## trigonal Au₃Bi₃In₂Sn (P3m1, no. 156)
PET-OMAD-S (machine-learned potential) results
heat of formation: -0.1 eV atom⁻¹

## monoclinic BiSb₃Se₄Te₂ (Pm, no. 6)
SCAN results
remark: doubtful: it includes the strain energy of another functional's geometry
heat of formation: -0.2 eV atom⁻¹

## rock-salt HfN (Fm-3m)
PBE results
remark: doubtful: it includes the strain energy of another functional's geometry
heat of formation: -1.7 eV atom⁻¹
measured: formation enthalpy -88.2 kcal/mol (B1, 298 K)

## KSnO3 (P4mm)
r2SCAN results
heat of formation: -1.3 eV atom⁻¹

## TaWMo10 (I4/mmm)
PBEsol results
heat of formation: 0.0 eV atom⁻¹

## hexagonal SiO₂ (P6₃22, no. 182)
MACE-MPA-0 (machine-learned potential) results
heat of formation: -3.0 eV atom⁻¹
measured: SiO2 (phase not stated): formation enthalpy -911 kJ/mol

## trigonal SrGe₂ (P-3m1, no. 164)
PBE results
heat of formation: -0.5 eV atom⁻¹

## cubic YBi₃Cl₁₂ (Im-3m, no. 229)
LDA results
heat of formation: -1.4 eV atom⁻¹